Computed values

bare GaN(10-10), Cl atom (bonded to Ta) of intact adsorbed TaCl5, coverage 1.01 per nm² by r2SCAN+rVV10 (remark: partly dissociated, with a bond stretched by over 18%) → bond length Cl-Ta 2.34 Å, height above the adsorbate-free surface's top heavy atom 3.9 Å
bare cubic TaN(100), distorted, Cl atom (bonded to Ta of the surface) of reacted SiH3Cl (split into SiH2 (on N and Ta), H (on Ta) and Cl (on Ta)), coverage 0.65 per nm² by r2SCAN+rVV10 (remark: the thin slab distorts; the surface is metastable, as it has a lower form; other products may be lower) → bond length Cl-Ta (to the surface) 2.42 Å, height above the adsorbate-free surface's top heavy atom 1.9 Å